Compound	Symmetry	Case	Functional	Remark	E_vac − EF [eV]
tetragonal ordered Hf0.5Zr1.5Au(110)	P4mm	6.9 Å film	r²SCAN+rVV10+SOC	-	3.9
hexagonal ScAl2(11-20)	P6/mmm	13.4 Å film	DFT-LDA	-	4.2
hexagonal Y6Ga2Al(10-10)	P-62m	6.7 Å film	HSE06 hybrid DFT	-	2.9
tetragonal CaMnAsH(100)	P4/nmm	5.7 Å film	r2SCAN meta-GGA	doubtful	3.2
monoclinic Sr3Pd2Sn3(010)	C2/m	11.7 Å film	DFT (PBEsol)	-	3.6
tetragonal MgZr2Au3(101)	P4/mmm	11.9 Å film	DFT (PBEsol)	-	4.0
hexagonal Zr3Rh2PdAl3(10-10)	P-62m	12.3 Å film	rev-vdW-DF2	-	4.1
Zr2Ge	-	(100)-cut slab, about 10 Å thick	r2SCAN meta-GGA	-	3.7